First-principles data

formula; space group; case; method; remark; result
hexagonal GeSb₄Te₇; P3̄m1, No. 164; Pt on the Sb site (site 1 of 2), 1 of 16 replaced; mBEEF; -; "net spin magnetic moment per cell 0.990 μ_B; maximum spin magnetic moment on a single atom 0.208 μ_B"
tetragonal Ag1 Bi1 O1 Se1(101) surface; P4/nmm, No. 129; 3.7 Å thin film; r²SCAN; -; IP 4.56 eV
monoclinic Mg1 Pd4 Sb1; C2/m, No. 12; neutral vacant Mg site, vs. pure elements, 36 atoms/cell; BEEF-vdW; doubtful: it includes the strain energy of another functional's geometry; E_f 1.59 eV
tetragonal Cd2 In1 Na1 S4(100) surface; I4̄2m, No. 121; 6.0 Å thin film; HSE; -; electron affinity χ 3.78 eV
tetragonal In3 O2 Y6(101) surface; I4/mmm, No. 139; 13.7 Å thin film; GGA-PBEsol; -; workfunction 2.76 eV
rhombohedral In1 Ni3 Se2 Sn1; R3̄m, No. 166; Te on the Se site, 1 of 8 replaced; LDA; doubtful: it includes the strain energy of another functional's geometry; substitution energy 0.79 eV
Ga5 Mn2; -; film with its surfaces parallel to the (100) planes, ca. 9 Å thick, outermost gallium exchanged for indium; r²SCAN; doubtful; workfunction 4.05 eV
orthorhombic B1 P1 Se4; P222, No. 16; S on the Se site (site 1 of 2), 1 of 32 replaced; MACE-MPA-0 (machine-learned potential); doubtful: it includes the strain energy of another functional's geometry; substitution energy -0.33 eV
Au6Cu7; R-3m; (10-11) surface, 8.4 Å film; MACE-MPA-0 (machine-learned potential); -; surface formation energy 0.96 J m⁻²
tetragonal Pt1 Ta8; I4/mmm, No. 139; -; r²SCAN; -; "lattice constant a 9.678 Å; cell parameter along the c axis 3.383 Å; density 17.21 g/cc; mean NN distance 2.833 Å; minimum nearest-neighbour distance 2.833 Å"
triclinic C6 Lu5 Sc3; P1, No. 1; -; HSE; -; "density 8.563 g/cc; mean NN distance 2.280 Å; lattice constant a 6.446 Å; unit cell dimension b 6.488 Å; cell parameter along the c axis 6.498 Å; average nearest-neighbor distance around Sc (CN = 3) 2.262 Å"
Fr2LiYAt6; I4/mmm; Te substituting for At, 1 in 18; r²SCAN; doubtful: the k-mesh, or the interpolation on it, may be too coarse; "lattice constant a 8.747 Å; cell parameter along the c axis 12.41 Å"
Ti2Ga; I4/mmm; Sn substituting for Ga, 1 in 9; BEEF-vdW; doubtful: it includes the strain energy of another functional's geometry; substitution energy 0.34 eV
tetragonal Ag1 Fe5 Ge2; P4̄m2, No. 115; pair arrangement: intermediate; optB86b-vdW; -; "average DOS within approximately ±0.4 eV of the Fermi level 0.792 states/eV per atom; degree of spin polarisation around EF -25.75 %; net spin magnetic moment per cell 21.31 μ_B; maximum spin magnetic moment on a single atom 2.520 μ_B"
PdNiSb; F-43m; (110) surface, 10.4 Å film; GGA-PBEsol; -; workfunction 4.77 eV
rhombohedral Ir6 Nb7; R3̄m, No. 166; -; HSE; -; calculated Eg 0.00 eV
AgInHfS3; Cmcm; (110) surface, 7.0 Å film; r²SCAN; -; "mean NN distance 2.477 Å; slab thickness between the outermost nuclei 6.206 Å; minimum nearest-neighbour distance 2.358 Å"
rhombohedral Pt2 Si2 Ti1 Zr1; R3m, No. 160; -; HSE; -; "calculated smallest direct gap 2.123 eV; harmonic average of the effective mass of holes over crystal directions 0.552 mₑ"
tetragonal Cd4 Mn1 Se4 Te1; I4̄, No. 82; As on the Te site, 1 of 4 replaced; r²SCAN; -; "lattice constant a 9.711 Å; cell parameter along the c axis 6.120 Å; average nearest-neighbor distance at the 4-coordinate dopant site 2.584 Å; per-atom volume change ΔV/V0 -1.249 %"
monoclinic Pd1 Se6 Ta2; C2/m, No. 12; neutral vacant Se site (site 2 of 3), 27-atom supercell; r²SCAN+SOC; -; average DOS within approximately ±0.4 eV of the Fermi level 0.202 states/eV per atom
hexagonal Cd2 Gd1(112̄0) surface; P6/mmm, No. 191; 9.8 Å thin film; GGA-PBEsol; -; surface formation energy 1.12 J m⁻²
tetragonal P1 S1 U1; P4/nmm, No. 129; Br on the S site, x_Br = 25%; LDA; -; "average DOS within approximately ±0.4 eV of the Fermi level 1.975 states/eV per atom; degree of spin polarisation around EF 59.07 %; net spin magnetic moment per cell 8.373 μ_B; maximum spin magnetic moment on a single atom 1.975 μ_B"
MgRhCo2C; Pmmm; -; r²SCAN; -; "average DOS within approximately ±0.4 eV of the Fermi level 0.530 states/eV per atom; degree of spin polarisation around EF -12.97 %; maximum spin magnetic moment on a single atom 1.270 μ_B"
orthorhombic Co5 Ta1; Cmmm, No. 65; -; r²SCAN+rVV10; -; total magnetic moment per atom 1.07 Bohr magnetons per atom
rhombohedral Ba2 Ga2 Sr1 Zn2(112̄0) surface; R3̄m, No. 166; 11.2 Å thin film; HSE; -; calculated Eg 0.00 eV
trigonal La1 O6 Ru1 Sb1; P312, No. 149; Cr on the Ru site, 1 of 6 replaced; r²SCAN; -; "lattice constant a 5.257 Å; cell parameter along the c axis 5.190 Å; average nearest-neighbor distance at the 6-coordinate dopant site 2.000 Å; per-atom volume change ΔV/V0 -0.441 %"
MgLaRhGe2; I-4m2; -; r²SCAN+SOC; doubtful: it includes the strain energy of another functional's geometry; formation energy from the elements -0.78 eV/atom
tetragonal Hf2 Pd1 Pt3; P4mm, No. 99; -; GGA-PBEsol; -; calculated Eg 0.00 eV
tetragonal Al1 Co2 Ta2(100) surface; P4/mbm, No. 127; 13.6 Å thin film; LDA; -; average DOS within approximately ±0.2 eV of the Fermi level 0.783 states/eV per atom
tetragonal In1 Mg2 Na1 Se4; I4̄2m, No. 121; -; r²SCAN+D3(BJ); -; harmonic average of the effective mass of holes over crystal directions 0.639 mₑ
orthorhombic Ge1 Hf1 Pt1; Pnma, No. 62; neutral Hf on the Pt site, vs. pure elements, 24 atoms/cell; r²SCAN; -; E_f 1.90 eV
Cu1 Sb2 Yb1; -; film with its surfaces parallel to the (100) planes, ca. 13 Å thick, outermost ytterbium exchanged for lutetium; LDA; -; average DOS within approximately ±0.2 eV of the Fermi level 0.444 states/eV per atom